DFT results

PET-OMat-S (machine-learned potential) run on beryllium sodium tin sulfide BeNa2SnS4 in I-4 finished: bulk modulus K = 35 GPa
PBEsol run on potassium thallium indium oxide K3Tl2InO6 in C2/m finished: bulk modulus K = 86 GPa
r2SCAN run on zirconium monotelluride (ZrTe) in P-6m2 finished: bulk modulus K = 100 GPa
PBEsol run on Mg4SnSiO8 in P3m1 finished: bulk modulus K = 107 GPa
r2SCAN run on WMo2 intermetallic in Fmmm finished: bulk modulus K = 288 GPa
PBEsol run on GaPTe2Se2 in P1 finished: bulk modulus K = 21 GPa
PBEsol run on scandium silver fluoride Sc2AgF8 in C2/m finished: bulk modulus K = 76 GPa
PBEsol run on HfGeS in P4/nmm finished: bulk modulus K = 139 GPa
PBEsol run on calcium palladium selenide Ca2PdSe in R-3m finished: bulk modulus K = 49 GPa
PET-OMat-S (machine-learned potential) run on potassium magnesium bismuth bromide KMgBiBr6 in P312 finished: bulk modulus K = 12 GPa
PET-OMat-S (machine-learned potential) run on Co2NiGe3 in C2/m finished: bulk modulus K = 139 GPa
SevenNet-0 (machine-learned potential) run on Au2In intermetallic in I4/mcm finished: bulk modulus K = 80 GPa